DFT results

We ran optB88-vdW on a (0001) thin film of Sc6Sn2O (~10 Å thick, indexed on the ordered crystal's axes) and found that its D(E) averaged from about 0.2 eV below to about 0.2 eV above EF is 1.333 states/eV per atom.
We ran LDA on AgCu2 in P-3m1 and found that its D(E) averaged from about 0.2 eV below to about 0.2 eV above EF is 0.274 states/eV per atom and its average Fermi velocity is 11.64 10⁵ m/s.
We ran rev-vdW-DF2 on a (001) thin film of Co3PtNi2 (≈10-Å-thick layer) and found that its D(E) averaged from about 0.2 eV below to about 0.2 eV above EF is 1.338 states/eV per atom and its maximum local spin moment is 1.898 μB.
We ran PBEsol on the (100) facet of IrCuZnGa in I-4m2 (film 5.7 angstroms in thickness) (remark: doubtful) and found that its D(E) averaged from about 0.2 eV below to about 0.2 eV above EF is 0.432 states/eV per atom.
When the (110) surface of Ir4Al in I4/m (8.5 Å film) is calculated with r²SCAN+SOC, the D(E) averaged from about 0.2 eV below to about 0.2 eV above EF is 0.672 states/eV per atom.
When the (110) facet of TiIrCuAl in F-43m (film 8.5 angstroms in thickness) is calculated with r2SCAN, the D(E) averaged from about 0.2 eV below to about 0.2 eV above EF is 0.675 states/eV per atom.
When the (110) facet of ScAuAg in P4/mmm (film 5.0 angstroms in thickness) is calculated with HSE06, the D(E) averaged from about 0.2 eV below to about 0.2 eV above EF is 0.582 states/eV per atom.
When the (10-11) facet of Ir2Pd3 in R-3m (film 9.4 angstroms in thickness) is calculated with HSE06, the D(E) averaged from about 0.2 eV below to about 0.2 eV above EF is 0.851 states/eV per atom.
When the (10-10) facet of CoMoP2 in P63/mmc (film 14.2 angstroms in thickness) is calculated with HSE12, the D(E) averaged from about 0.2 eV below to about 0.2 eV above EF is 0.325 states/eV per atom.
We ran BLYP on WFe2Al in P4/mmm and found that its D(E) averaged from about 0.2 eV below to about 0.2 eV above EF is 0.937 states/eV per atom and its average Fermi velocity is 2.692 10⁵ m/s.
When a (001) thin film of Pd6NiAl2 (film thickness ca. 12 Å, Miller indices {110} referred to the underlying tetragonal lattice) is calculated with PBEsol, the D(E) averaged from about 0.2 eV below to about 0.2 eV above EF is 0.656 states/eV per atom.
We ran HSE06 on the (11-20) facet of RhNiSi4 in R-3m (film 5.8 angstroms in thickness) and found that its D(E) averaged from about 0.2 eV below to about 0.2 eV above EF is 0.352 states/eV per atom.
We ran r²SCAN+rVV10 on the (101) facet of CaCu8As4 in I4/m (film 10.7 angstroms in thickness) and found that its D(E) averaged from about 0.2 eV below to about 0.2 eV above EF is 0.392 states/eV per atom.
When Nb4Mo3Cr in P4/mmm is calculated with PBEsol, the D(E) averaged from about 0.2 eV below to about 0.2 eV above EF is 0.703 states/eV per atom, the Voigt–Reuss–Hill shear modulus is 77.97 GPa, the E_VRH is 210.0 GPa, the C11 is 397.9 GPa, the C12 is 139.1 GPa and the C13 is 145.2 GPa.
We ran r²SCAN+SOC on the (11-20) facet of TiNbAlN in P-6m2 (film 7.5 angstroms in thickness) and found that its D(E) averaged from about 0.2 eV below to about 0.2 eV above EF is 0.642 states/eV per atom.
We ran optB88-vdW on the (010) surface of HfZrCu3 in Cmcm (12.6 Å film) and found that its D(E) averaged from about 0.2 eV below to about 0.2 eV above EF is 0.565 states/eV per atom.
We ran r2SCAN on Y2NiZn in P4/mmm and found that its D(E) averaged from about 0.2 eV below to about 0.2 eV above EF is 0.588 states/eV per atom and its average Fermi velocity is 4.893 10⁵ m/s.
When the (001) surface of WSi in P4/nmm (11.2 Å film) is calculated with PBEsol, the D(E) averaged from about 0.2 eV below to about 0.2 eV above EF is 0.822 states/eV per atom.
We ran LDA on SrNiGe2 in Cmcm and found that its D(E) averaged from about 0.2 eV below to about 0.2 eV above EF is 0.519 states/eV per atom.
We ran PBEsol on the (010) surface of Zr2TiN2 in C2/m (4.6 Å film) and found that its D(E) averaged from about 0.2 eV below to about 0.2 eV above EF is 0.471 states/eV per atom.
We ran vdW-DF-cx on the (100) facet of AgAl3 in Pmmn (film 4.4 angstroms in thickness) and found that its D(E) averaged from about 0.2 eV below to about 0.2 eV above EF is 0.422 states/eV per atom.
When the (110) facet of Ti3Fe4Ga in P4/mmm (film 4.1 angstroms in thickness) is calculated with SOGGA (remark: doubtful), the D(E) averaged from about 0.2 eV below to about 0.2 eV above EF is 1.163 states/eV per atom, the spin polarisation in the vicinity of the Fermi level is -48.44 % and the maximum local spin moment is 1.607 μB.
When the (10-10) surface of Ca2MgRh3 in P63/mmc (9.5 Å film) is calculated with HSE06, the D(E) averaged from about 0.2 eV below to about 0.2 eV above EF is 0.412 states/eV per atom.
When a (001) film of WNiSi (about 10 Å thick (on the ordered crystal's own axes), with Co for the outermost W) is calculated with HSEsol, the D(E) averaged from about 0.2 eV below to about 0.2 eV above EF is 0.325 states/eV per atom, the spin polarisation in the vicinity of the Fermi level is -11.01 % and the maximum local spin moment is 1.828 μB.